Simulation summary

crystal  space group  system  functional  mean nearest-neighbor separation [Å]  film thickness (nucleus to nucleus) [Å]  separation of the closest pair of atoms [Å]
Ga2Al3As3Sb2(100) slab  Imm2, #44  6.2 Å film  HSE  2.516  4.878  2.451